{"compound": "hawleyite (cadmium sulfide)", "method": "mBEEF", "calculated direct gap Eg,dir [eV]": 1.827, "experiment": "band gap = 2.4 eV (sphalerite)"}
{"compound": "Ir2MgO6", "space_group": "Cmmm", "method": "MACE-MPA-0 (machine-learned potential)", "cell volume per atom [A^3/atom]": 11.1}
{"compound": "HgInAsSe", "space_group": "R3m", "system": "+3.38% shear strain between [1-100] and [11-20]", "method": "PBEsol", "mean nearest-neighbor separation [angstrom]": 2.601, "shortest Se–neighbor distance in the first coordination shell [angstrom]": 2.632, "distance from Se to its farthest first-shell neighbor [angstrom]": 2.711}
{"compound": "Al2Au2SeS3", "space_group": "C2", "method": "PBEsol", "lowest zone-center optical phonon frequency (negative if imaginary) [cm⁻¹]": 32.71, "relative permittivity εr (electronic contribution, averaged over directions)": 8.080, "n∞ (orientational average)": 2.842}
{"compound": "TlAsP2S6", "space_group": "P2_1", "system": "in the unit cell of TlSbP2S6", "method": "r²SCAN", "harmonic mean of the directional hole effective masses [mₑ]": 1.730}
{"compound": "Au3Sc2Y", "space_group": "P4/mmm", "method": "OFR2", "calculated band gap Eg [eV]": 0.00}
{"compound": "B5N3As2", "space_group": "Cm", "system": "-1% biaxial strain in the (001) plane", "method": "PBEsol", "density of electronic states g(E) within roughly 0.2 eV on either side of the Fermi level [states/eV per atom]": 0.065, "E_strained − E_unstrained [meV/atom]": 2.527, "average in-plane stress (tensile positive) [GPa]": -4.253}
{"compound": "Ge4SOTe2", "space_group": "Fmm2", "method": "r²SCAN", "cell volume per atom [A^3/atom]": 27.3}
{"compound": "Al2Ga3P4As", "space_group": "R3m", "method": "PET-MAD-S 1.6 (machine-learned potential)", "cell volume per atom [A^3/atom]": 20.8}
{"compound": "Sn3Pb4Te7", "space_group": "R3m", "method": "r²SCAN", "cell volume per atom [A^3/atom]": 33.8}
{"compound": "Pb7Bi2", "space_group": "P-31m", "method": "HLE17", "density of electronic states g(E) within roughly 0.2 eV on either side of the Fermi level [states/eV per atom]": 0.622}
{"compound": "Al2GaPdIr2Zr3", "space_group": "Amm2", "system": "in the unit cell of Ti3Ir2PdGaAl2", "method": "r²SCAN", "optical reflectivity at a wavelength of 589 nm [%]": 53.42, "index of refraction n for 589 nm light": 3.824, "589 nm extinction coefficient": 3.093, "index of refraction n for 193 nm light": 1.997, "193 nm extinction coefficient": 2.465}